A surface Ir atom (bonded to H and 9 Ir; level with the adsorbate-free surface's top heavy atom) beside intact adsorbed SiH2(NEt2)2 on bare (111)-oriented iridium surface (coverage = 0.63/nm2) was studied in r2SCAN+rVV10 (remark: at best metastable, as a reacted form is lower), where its d(Ir–H) equals 1.89 Å, its shortest Ir–Ir bond equals 2.69 Å and its maximum bond distance r_max(Ir–Ir) equals 2.73 Å.